Q: What does r2SCAN give for SnCo2P (Pmmn)?
A: The principal EFG component Vzz at the Co site is -2.03 ×10²¹ V/m², the EFG asymmetry parameter η at the Co site is 0.36, the magnitude of the Co quadrupole coupling constant is 20.6 MHz, the position of the highest-frequency peak in the cobalt NQR spectrum is 4.36 MHz, the principal EFG component Vzz at the Sn site is 7.43 ×10²¹ V/m² and the EFG asymmetry parameter η at the Sn site is 0.45.

Q: What does r2SCAN+U give for RuFeSr2O6 (Fm-3m)?
A: The principal EFG component Vzz at the Ru site is -0.086 ×10²¹ V/m², the EFG asymmetry parameter η at the Ru site is 0.00, the magnitude of the Ru quadrupole coupling constant is 0.955 MHz, the position of the highest-frequency peak in the ruthenium NQR spectrum is 0.286 MHz, the principal EFG component Vzz at the O site is 8.24 ×10²¹ V/m² and the EFG asymmetry parameter η at the O site is 0.00.